K2LaO6At in Fm-3m, (110) surface, 6.1 Å film | TASK | computed band gap Eg: 1.83 eV